Compound; Space group; Case; Theory; Computed band gap [eV]; measured
potassium scandium silver oxide KScAg₄O₄; I4̄m2; at a pressure of 20 GPa; LDA; 1.02; -
NbOS; Cmmm; -; PBE; 0.00; -
rock salt lead telluride; -; biaxially strained by -1% in the (001) plane; PBEsol; 0.60; unstrained PbTe (Fm-3m): band gap = 0.31 eV (direct)
silver selenide AgSe; F4̄3m; -; MS2; 0.00; -
GeSi2; P-3m1; -; PBEsol; 0.44; -
zirconium molybdenum nitride ZrMoN₂; P3̄m1; at a pressure of 7.5 GPa; PBE+SOC; 0.00; -
chromium antimonide; P6₃/mmc; constrained to the CrAs lattice; PBEsol; 0.00; -
BCT-zinc oxide; -; -; r2SCAN+rVV10; 1.16; ZnO (phase not stated): band gap = 3.4 eV (bulk, experimental value)
manganese aluminum gallium carbide Mn₆AlGaC₂; Fm3̄m; uniaxial strain ∥ [111]: +1.6%; LDA; 0.00; -
orthorhombic germanium selenide; -; -; r²SCAN; 0.83; band gap = 1.08 eV (indirect)
Cd₂STe; P3m1; biaxially strained by +1.5% in the (0001) plane; HSE06; 0.73; -
cadmium tin magnesium oxide Cd₂SnMgO₄; Pmm2; biaxially strained by -0.8% in the (001) plane; PBE0@PBE; 2.14; -